First-principles data

According to rev-vdW-DF2, C2H4 adsorbed on Hf/N-terminated HfN(100) has a shortest C–Hf bond length between adsorbate and surface of 2.29 Å, an internal C-H bond length of the adsorbate of 1.11 Å and a C–C bond distance in the adsorbate of 1.56 Å.